DFT results

We ran DFT (r2SCAN) on a neutral nitrogen vacancy (next to 3 Mo and 3 V) in TiV2MoN4 (#156) (cell size N_atoms = 32) and found that its mean radial shift ⟨Δr⟩ of the defect's first neighbours (negative if inward) is 0.040 Å and its greatest distance moved by any host atom is 0.082 Å.
We ran DFT (r2SCAN) on a neutral Ni-on-Cr antisite in CrNi2 (I4/mmm) (27-atom cell) and found that its mean radial shift ⟨Δr⟩ of the defect's first neighbours (negative if inward) is 0.013 Å and its greatest distance moved by any host atom is 0.049 Å.